| crystal | case | method | remark | ΔE_ZPE of the product state, referenced to the separated reactants [eV] |
|---|---|---|---|---|
| clean Si(001)-2×1 | reaction BH3(g) → BH2* + H* (dissociative adsorption) at facing atoms of two dimer rows (bare Si and bare Si), 2.36 nm² cell | r2SCAN+rVV10 | the path was followed in a higher electronic state | 0.07 |